PBEsol run on Ni2CuIn2 (space group P3m1) finished: calculated electronic band gap = 0.00 eV
TM run on Zr3S2Se4 (space group C2/m) finished: reciprocal of the direction-averaged inverse hole effective mass = 0.486 m₀
PBEsol run on (110) Ti3Ru surface (space group Fm-3m), t_film = 8.8 Å finished: magnetization M = 0.08 μB/atom
SOGGA run on VRuMo2O10 (space group P4) finished: electronic density of states near the Fermi level (within about 0.4 eV) = 0.230 states/eV per atom, spin polarization around the Fermi energy = 43.88 %, maximum site-projected spin moment = 0.574 μ_B
r2SCAN run on VPt6Pd (space group P4/mmm), neutral Pt vacancy (next to 2 Pd, 8 Pt and 2 V), 32-atom cell finished: average nearest-neighbor outward relaxation at the defect site = -0.074 Å, largest displacement magnitude among host-lattice atoms = 0.153 Å
optB88-vdW run on HfZrCS (space group P-6m2), neutral sulfur-site vacancy (next to 6 Zr), simulation box of 32 atoms finished: electronic density of states near the Fermi level (within about 0.4 eV) = 0.275 states/eV per atom
r2SCAN run on Pb3SnSe4, (110)-oriented slab, approximately 12 Å thick, {100} in cubic notation, with cadmium replacing the outermost tin finished: valence band maximum below the vacuum level = 4.15 eV
SevenNet-l3i5 (machine-learned potential) run on VNi3 (space group P63/mmc) finished: heat of formation = -0.25 eV atom⁻¹
HSEsol run on TiNb2Si2 (space group P4/mbm), germanium atom occupying a silicon lattice site, substitution level 1/12 finished: electronic density of states near the Fermi level (within about 0.4 eV) = 0.237 states/eV per atom
HSE06 run on CdS (space group P42/mnm), (101) surface, 10.7 Å film finished: calculated electronic band gap = 2.60 eV; vs observed: bulk CdS (hexagonal, P63mc): band gap 2.42 eV
r2SCAN run on Ca2MgO3 (space group P-3m1), (11-20) surface, 6.5 Å film finished: surface energy σ = 1.57 J/m^2
PET-OMAD-S (machine-learned potential) run on Mg14ZnGa (space group P-6m2), neutral magnesium-site vacancy (next to 12 Mg), supercell size: 48 atoms, reference: pure elements finished: formation energy E_f = 0.75 eV